r2SCAN shifted to the HSE06 gap run on Cs2PoF6 (P-3m1, No. 164) finished: photon energy at which the direct absorption coefficient reaches 1 μm⁻¹ = 6.09 eV, calculated onset energy in excess of the band gap Eg = 0.07 eV, photon energy at which the direct absorption coefficient reaches 10 μm⁻¹ = 6.17 eV, direct optical absorption coefficient α at λ = 589 nm = 0.00 per μm, ideal solar cell efficiency for a 0.5 μm thick absorber with direct absorption only = 0.0 %
r2SCAN shifted to the HSE06 gap + SOC run on NaBiP4O12 (P2_1/c, No. 14) finished: photon energy at which the direct absorption coefficient reaches 1 μm⁻¹ = 5.40 eV, calculated onset energy in excess of the band gap Eg = 0.03 eV, photon energy at which the direct absorption coefficient reaches 10 μm⁻¹ = 5.43 eV, direct optical absorption coefficient α at λ = 589 nm = 0.00 per μm, ideal solar cell efficiency for a 0.5 μm thick absorber with direct absorption only = 0.0 %
r2SCAN shifted to the HSE06 gap run on TlPaTeO6 (P-31c, No. 163) finished: photon energy at which the direct absorption coefficient reaches 1 μm⁻¹ = 3.50 eV, calculated onset energy in excess of the band gap Eg = 0.10 eV, photon energy at which the direct absorption coefficient reaches 10 μm⁻¹ = 4.47 eV, direct optical absorption coefficient α at λ = 589 nm = 0.00 per μm, ideal solar cell efficiency for a 0.5 μm thick absorber with direct absorption only = 1.3 %
r2SCAN+rVV10 shifted to the HSE06 gap run on Tl2BeBr4 (P2_1/m, No. 11) finished: photon energy at which the direct absorption coefficient reaches 1 μm⁻¹ = 4.28 eV, calculated onset energy in excess of the band gap Eg = 0.17 eV, photon energy at which the direct absorption coefficient reaches 10 μm⁻¹ = 4.71 eV, direct optical absorption coefficient α at λ = 589 nm = 0.00 per μm, ideal solar cell efficiency for a 0.5 μm thick absorber with direct absorption only = 0.0 %
r2SCAN shifted to the HSE06 gap + SOC run on Ge2PoO6 (P-31m, No. 162) finished: photon energy at which the direct absorption coefficient reaches 1 μm⁻¹ = 2.76 eV, calculated onset energy in excess of the band gap Eg = 0.14 eV, photon energy at which the direct absorption coefficient reaches 10 μm⁻¹ = 3.23 eV, direct optical absorption coefficient α at λ = 589 nm = 0.00 per μm, ideal solar cell efficiency for a 0.5 μm thick absorber with direct absorption only = 7.0 %
r2SCAN+rVV10 shifted to the HSE06 gap run on Cs2CeCl6 (P-3m1) finished: photon energy at which the direct absorption coefficient reaches 1 μm⁻¹ = 3.40 eV, calculated onset energy in excess of the band gap Eg = 0.19 eV, photon energy at which the direct absorption coefficient reaches 10 μm⁻¹ = 3.45 eV, direct optical absorption coefficient α at λ = 589 nm = 0.00 per μm, ideal solar cell efficiency for a 0.5 μm thick absorber with direct absorption only = 1.7 %
r2SCAN+U shifted to the HSE06 gap run on kieserite-type CoSO4·H2O finished: photon energy at which the direct absorption coefficient reaches 1 μm⁻¹ = 5.07 eV, calculated onset energy in excess of the band gap Eg = 0.17 eV, photon energy at which the direct absorption coefficient reaches 10 μm⁻¹ = 5.71 eV, direct optical absorption coefficient α at λ = 589 nm = 0.00 per μm, ideal solar cell efficiency for a 0.5 μm thick absorber with direct absorption only = 0.0 %
r2SCAN shifted to the HSE06 gap run on Ca3Al2O6 (I4/mmm, No. 139) finished: photon energy at which the direct absorption coefficient reaches 1 μm⁻¹ = 5.38 eV, calculated onset energy in excess of the band gap Eg = 1.17 eV, photon energy at which the direct absorption coefficient reaches 10 μm⁻¹ = 6.57 eV, direct optical absorption coefficient α at λ = 589 nm = 0.00 per μm, ideal solar cell efficiency for a 0.5 μm thick absorber with direct absorption only = 0.0 %
r2SCAN shifted to the HSE06 gap run on GaS2BrO8 (C2/m, No. 12) finished: photon energy at which the direct absorption coefficient reaches 1 μm⁻¹ = 5.51 eV, calculated onset energy in excess of the band gap Eg = 1.52 eV, photon energy at which the direct absorption coefficient reaches 10 μm⁻¹ = 5.65 eV, direct optical absorption coefficient α at λ = 589 nm = 0.00 per μm, ideal solar cell efficiency for a 0.5 μm thick absorber with direct absorption only = 0.0 %
r2SCAN+U shifted to the HSE06 gap run on Li4NiMoO6 (C2, No. 5) finished: photon energy at which the direct absorption coefficient reaches 1 μm⁻¹ = 3.15 eV, calculated onset energy in excess of the band gap Eg = 0.17 eV, photon energy at which the direct absorption coefficient reaches 10 μm⁻¹ = 3.36 eV, direct optical absorption coefficient α at λ = 589 nm = 0.00 per μm, ideal solar cell efficiency for a 0.5 μm thick absorber with direct absorption only = 3.1 %
r2SCAN+rVV10 shifted to the HSE06 gap run on TlSn2Br5 (I4/mcm, No. 140) finished: photon energy at which the direct absorption coefficient reaches 1 μm⁻¹ = 3.23 eV, calculated onset energy in excess of the band gap Eg = 0.25 eV, photon energy at which the direct absorption coefficient reaches 10 μm⁻¹ = 3.31 eV, direct optical absorption coefficient α at λ = 589 nm = 0.00 per μm, ideal solar cell efficiency for a 0.5 μm thick absorber with direct absorption only = 2.5 %
r2SCAN shifted to the HSE06 gap run on K3ReH8 (I-42m) finished: photon energy at which the direct absorption coefficient reaches 1 μm⁻¹ = 4.46 eV, calculated onset energy in excess of the band gap Eg = 0.86 eV, photon energy at which the direct absorption coefficient reaches 10 μm⁻¹ = 4.84 eV, direct optical absorption coefficient α at λ = 589 nm = 0.00 per μm, ideal solar cell efficiency for a 0.5 μm thick absorber with direct absorption only = 0.1 %
r2SCAN shifted to the HSE06 gap run on Pb2V2O5(SeO3)2 (P-1, No. 2) finished: photon energy at which the direct absorption coefficient reaches 1 μm⁻¹ = 3.71 eV, calculated onset energy in excess of the band gap Eg = 0.05 eV, photon energy at which the direct absorption coefficient reaches 10 μm⁻¹ = 3.91 eV, direct optical absorption coefficient α at λ = 589 nm = 0.00 per μm, ideal solar cell efficiency for a 0.5 μm thick absorber with direct absorption only = 0.5 %
r2SCAN shifted to the HSE06 gap run on NaAc(CO3)2 (Pmc2_1, No. 26) finished: photon energy at which the direct absorption coefficient reaches 1 μm⁻¹ = 7.41 eV, calculated onset energy in excess of the band gap Eg = 0.70 eV, photon energy at which the direct absorption coefficient reaches 10 μm⁻¹ = 8.18 eV, direct optical absorption coefficient α at λ = 589 nm = 0.00 per μm, ideal solar cell efficiency for a 0.5 μm thick absorber with direct absorption only = 0.0 %
r2SCAN+rVV10 shifted to the HSE06 gap run on CsICl4 (C2/c, No. 15) finished: photon energy at which the direct absorption coefficient reaches 1 μm⁻¹ = 3.74 eV, calculated onset energy in excess of the band gap Eg = 0.26 eV, photon energy at which the direct absorption coefficient reaches 10 μm⁻¹ = 4.27 eV, direct optical absorption coefficient α at λ = 589 nm = 0.00 per μm, ideal solar cell efficiency for a 0.5 μm thick absorber with direct absorption only = 0.5 %
r2SCAN+rVV10 shifted to the HSE06 gap run on CaGa2I8 (C2/m, No. 12) finished: photon energy at which the direct absorption coefficient reaches 1 μm⁻¹ = 3.33 eV, calculated onset energy in excess of the band gap Eg = 0.15 eV, photon energy at which the direct absorption coefficient reaches 10 μm⁻¹ = 3.79 eV, direct optical absorption coefficient α at λ = 589 nm = 0.00 per μm, ideal solar cell efficiency for a 0.5 μm thick absorber with direct absorption only = 2.0 %
r2SCAN shifted to the HSE06 gap + SOC run on Cs3Ca2I7 (I4/mmm, No. 139) finished: photon energy at which the direct absorption coefficient reaches 1 μm⁻¹ = 4.93 eV, calculated onset energy in excess of the band gap Eg = 0.38 eV, photon energy at which the direct absorption coefficient reaches 10 μm⁻¹ = 5.18 eV, direct optical absorption coefficient α at λ = 589 nm = 0.00 per μm, ideal solar cell efficiency for a 0.5 μm thick absorber with direct absorption only = 0.0 %
r2SCAN+rVV10 shifted to the HSE06 gap run on SrCd2Br6·8H2O (P2_12_12, No. 18) finished: photon energy at which the direct absorption coefficient reaches 1 μm⁻¹ = 4.57 eV, calculated onset energy in excess of the band gap Eg = 0.23 eV, photon energy at which the direct absorption coefficient reaches 10 μm⁻¹ = 5.21 eV, direct optical absorption coefficient α at λ = 589 nm = 0.00 per μm, ideal solar cell efficiency for a 0.5 μm thick absorber with direct absorption only = 0.0 %
r2SCAN shifted to the HSE06 gap run on Bi6SeO12 (R-3, No. 148) finished: photon energy at which the direct absorption coefficient reaches 1 μm⁻¹ = 3.26 eV, calculated onset energy in excess of the band gap Eg = 0.23 eV, photon energy at which the direct absorption coefficient reaches 10 μm⁻¹ = 3.44 eV, direct optical absorption coefficient α at λ = 589 nm = 0.00 per μm, ideal solar cell efficiency for a 0.5 μm thick absorber with direct absorption only = 2.3 %
r2SCAN shifted to the HSE06 gap run on β-BBO (BaB2O4) finished: photon energy at which the direct absorption coefficient reaches 1 μm⁻¹ = 7.15 eV, calculated onset energy in excess of the band gap Eg = 0.54 eV, photon energy at which the direct absorption coefficient reaches 10 μm⁻¹ = 8.13 eV, direct optical absorption coefficient α at λ = 589 nm = 0.00 per μm, ideal solar cell efficiency for a 0.5 μm thick absorber with direct absorption only = 0.0 %
r2SCAN shifted to the HSE06 gap run on ordered Sr0.25Ca0.75S (P4/mmm, No. 123) finished: photon energy at which the direct absorption coefficient reaches 1 μm⁻¹ = 4.07 eV, calculated onset energy in excess of the band gap Eg = 0.65 eV, photon energy at which the direct absorption coefficient reaches 10 μm⁻¹ = 4.25 eV, direct optical absorption coefficient α at λ = 589 nm = 0.00 per μm, ideal solar cell efficiency for a 0.5 μm thick absorber with direct absorption only = 0.1 %
r2SCAN+rVV10 shifted to the HSE06 gap run on C3H18ClLaNO13P3 (Cc, No. 9) finished: photon energy at which the direct absorption coefficient reaches 1 μm⁻¹ = 7.51 eV, calculated onset energy in excess of the band gap Eg = 0.14 eV, photon energy at which the direct absorption coefficient reaches 10 μm⁻¹ = 7.81 eV, direct optical absorption coefficient α at λ = 589 nm = 0.00 per μm, ideal solar cell efficiency for a 0.5 μm thick absorber with direct absorption only = 0.0 %
r2SCAN shifted to the HSE06 gap run on CaGd2B10O19 (C2) finished: photon energy at which the direct absorption coefficient reaches 1 μm⁻¹ = 7.34 eV, calculated onset energy in excess of the band gap Eg = 0.07 eV, photon energy at which the direct absorption coefficient reaches 10 μm⁻¹ = 9.40 eV, direct optical absorption coefficient α at λ = 589 nm = 0.00 per μm, ideal solar cell efficiency for a 0.5 μm thick absorber with direct absorption only = 0.0 %
r2SCAN shifted to the HSE06 gap run on Cs2KLaF6 (P2_1/c, No. 14) finished: photon energy at which the direct absorption coefficient reaches 1 μm⁻¹ = 8.75 eV, calculated onset energy in excess of the band gap Eg = 0.39 eV, photon energy at which the direct absorption coefficient reaches 10 μm⁻¹ = 9.31 eV, direct optical absorption coefficient α at λ = 589 nm = 0.00 per μm, ideal solar cell efficiency for a 0.5 μm thick absorber with direct absorption only = 0.0 %